First-principles data

With DFT (r2SCAN), we obtain for the (010) facet of ordered Ga0.2Al0.8Sb (No. 44) (10.9 Å film) a nearest-neighbor distance averaged over all atoms of 2.658 angstrom, a vertical distance between the film's topmost and bottommost nuclei of 9.241 angstrom and a minimum interatomic distance of 2.640 angstrom.